Calculated properties

When Si–Si bond rupture in aqueous medium with F⁻ as the etching species (silicon represented by the cluster Si(OH)3–SiH(SiH3)2) (extra explicit waters: 3, etchant: 1 M, mechanism: associative) is calculated with PBE0-D3(BJ)/SMD//B3LYP-D4 (remark: this method missed its lab check), the ΔG of the reactant complex vs. separated reactants (25 °C) is 8.8 kJ/mol, the ΔG_TS1 relative to the sum of the isolated reactants (Si–F bond making, T = 25 °C) is 44.3 kJ/mol, the ΔG of the first intermediate (adduct) vs. separated reactants at 25 °C is 31.7 kJ/mol, the Gibbs free energy ΔG at 25 °C of the second transition state, in which the Si–Si bond breaks, referenced to infinitely separated reactants is 34.5 kJ/mol, the Gibbs free energy change at 25 °C from the separated reactants to the second intermediate, with the bond broken and a new group bonded to the central atom is 1.3 kJ/mol and the ΔG(separated reactants → H-transfer TS3) at 25 °C is 12.3 kJ/mol.
We ran r2SCAN on the oxygen vacancy next to a substitutional niobium impurity at the hafnium site in baddeleyite-type HfO2 (lowest-energy configuration for each charge state) (remark: not checked against measurements) and found that its Ω_rel at q = 0 is -2.7 Å³.
We ran HSE06-D3(BJ)//r2SCAN+rVV10 on the etch step (*C)3Si• + FNO(g) → (*C)3SiF + NO(g) (the dangling bond taking F from FNO) on H-terminated 4H-SiC(0001) (one H per surface Si atom) (supercell cross-section 0.98 nm²) (remark: not checked against measurements; on the hexagonally stacked one of this polytype's two terraces) and found that its ΣE(isolated products) − ΣE(isolated reactants) is -3.86 eV and its energy required to desorb the volatile reaction product is 0.11 eV.
We ran r2SCAN on a Ga atom (bonded to 4 O; 3.55 Å from the defect) (the lower in coupling of 2 such) at interstitial H (charge +1; as a hydroxyl; nearest metals Zn at 2.4 Å, In at 2.5 Å, Zn at 2.6 Å, Ga at 2.8 Å and Zn at 3.5 Å) in amorphous In-Ga-Zn-O (In:Ga:Zn = 1:3:2) (remark: such values missed their lab check; a learned potential made the glass; the sign means little, as η is near 1) and found that its ⁷¹Ga quadrupole coupling constant (C_Q) is 5.6 MHz and its asymmetry parameter η of the electric field gradient tensor is 0.97.
When the reaction Ti(N(CH3)2)4* → Ti(N(CH3)2)3* + N(CH3)2* on Si-terminated C54-TiSi2(111) precovered with 5.5 I per nm² (1.82 nm² cell) is calculated with optB88-vdW//rev-vdW-DF2 (remark: the same calculation in rev-vdW-DF2 missed its lab check on clean surfaces' barriers; the barrier may be too high, as the path starts above the reactants' lowest state; the layer rearranges into a higher form than its reference, and a lower one may exist; the clean surface was searched harder than the layer; it binds differently on the clean surface), the transition-state energy relative to that on the clean surface, both referenced to the gas phase is 1.03 eV.
When a substitutional zirconium impurity at the aluminum site next to a substitutional scandium impurity at the aluminum site in wurtzite AlN (charge -1, spin 1, about Cs symmetry, nucleus: Al with 4 N at 1.83 to 1.90 Å, 3.24 Å from the atom with the most spin, mean of 2 alike) is calculated with DD-PBE0 on HSE06 geometries (remark: the sign means little, as η is near 1), the ²⁷Al quadrupolar coupling constant is -3.04 MHz.
When the recoil ejection of Ge from the surface of bare Ge(111), with adatoms and rest atoms (2×2) (out-of-plane outward kick to the highest-lying Ge, surface bonds 4 Ge-Ge, 1.66 nm² cell, T 0 K) is calculated with r2SCAN molecular dynamics (remark: not checked against measurements), the outward kinetic energy of the emitted germanium atom far from the surface, estimated for a recoil of 5.939 eV is 0.41 eV and the outward kinetic energy of the emitted germanium atom far from the surface, estimated for a recoil of 7.18 eV is 1.90 eV.
We ran r2SCAN with HSE06 band edges + a hydrogenic model with r2SCAN's band mass on a substitutional boron impurity at the magnesium site in MgZn3Se4 [P-43m, No. 215] (ordered phase of the alloy, optimal growth conditions for incorporation, chemical potentials of -0.17 eV (B) and -2.64 eV (Mg) relative to their elemental references) (remark: not checked against measurements) and found that its defect formation energy at the valence band maximum (q = 0) is 2.45 eV.
We ran r2SCAN on an O atom (bonded to 2 In and 1 Ga; 3.14 Å from the defect) at an O vacancy (charge +2; the missing O was bonded to 3 In; nearest metals In at 2.4 Å, In at 2.6 Å, In at 2.8 Å, In at 2.8 Å and Ga at 2.9 Å) in amorphous indium-gallium oxide (3:1 In:Ga) (remark: not checked against measurements; a learned potential made the glass; without the cell's charged background, about 0.2 eV higher per unit of positive charge; with the core hole its sign may differ) and found that its initial-state O 1s core-level shift (CLS) from the mean O binding energy in the defect-free film is 0.11 eV and its initial-state ΔBE(O 1s) vs. the same atom without the defect is 0.12 eV.
When a Ga atom (bonded to 4 O; to 5 O without the defect; 2.08 Å from the defect) at an O vacancy (charge +2; the missing O was bonded to 4 Ga; nearest metals Ga at 2.1 Å, Ga at 2.1 Å, Ga at 2.3 Å, Ga at 2.4 Å and Ga at 3.1 Å) in amorphous Ga2O3 (a-Ga2O3) is calculated with r2SCAN (remark: such values missed their lab check; a learned potential made the glass), the ⁷¹Ga quadrupole coupling constant (C_Q) is -18.6 MHz and the asymmetry parameter η of the electric field gradient tensor is 0.30.
We ran binary-encounter-Bethe (BEB) theory on G0W0 levels//ωB97X-D3(BJ) on gaseous Nb(SH)4 (name: tetrakis(sulfanyl)niobium) (remark: not checked against measurements) and found that its total electron impact ionisation cross-section at 50 eV is 22.3 Å², its total electron impact ionisation cross-section at 70 eV is 22.5 Å², its total electron impact ionisation cross-section at 100 eV is 21.0 Å², its total electron impact ionisation cross-section at 200 eV is 15.7 Å², its total electron impact ionisation cross-section at 500 eV is 8.82 Å² and its total electron impact ionisation cross-section at 1000 eV is 5.24 Å².
When a shorted capacitor of tetragonal (P4mm) KNbO3 (001) between Ni-ended NiAl(001) electrodes (16 cation planes thick, ending in NbO2 below and KO above, CsCl-type NiAl strained to fit the film, abrupt single-domain model, polarized toward the top interface, reached by spontaneous reversal from the opposite polarity) is calculated with LDA on r2SCAN+rVV10 geometries (remark: not checked against measurements; sensitive to the k-mesh; carriers spilled into the film in r2SCAN+rVV10, so barriers and fields reflect a pinned band edge, not the interface), the out-of-plane electric field in the film (negative when opposite to the polarization) is -0.3 MV/cm.
When calcium and tantalum co-doped HfO2, monoclinic P21/c polymorph, 3.12% and 6.25% of cation sites respectively (0 GPa, Hf29Ta2CaO64 quasirandom supercell, single configuration) is calculated with LDA (remark: not checked against measurements), the calculated E_gap (counting any defect levels) is 3.6 eV.
We ran rev-vdW-DF2 on Ru(Me-amd)2(CO)2 adsorbed on Ru(0001) precovered with 5.7 CO per nm² (1.59 nm² cell, Me-amd: N,N'-dimethylacetamidinate) and found that its sum of net atomic Bader charges over the adsorbate is -0.49 e, its ΔΦ_ads is -0.99 eV and its highest adsorbate normal-mode frequency (harmonic approximation) is 3095 cm-1.
When the reaction AlH2(Cp)* → AlH(Cp)* + H* on Al-terminated Ni2Al3(10-11) is calculated with harmonic transition-state theory on r2SCAN+rVV10//rev-vdW-DF2 (remark: the same calculation in rev-vdW-DF2 missed its lab check on barriers; an adsorbate's ring lies on the surface, and has nearly left its metal), the log10 of the forward rate coefficient in s⁻¹ at 200 °C is 7.3, the log10 of the forward rate coefficient in s⁻¹ at 300 °C is 8.8 and the log10 of the forward rate coefficient in s⁻¹ at 400 °C is 9.9.
We ran HSE06 on the silicon vacancy next to a substitutional fluorine impurity at the oxygen site in zircon (ZrSiO4) (lowest-energy configuration for each charge state) (remark: not checked against measurements) and found that its Ω_rel at q = 0 is 3.5 Å³.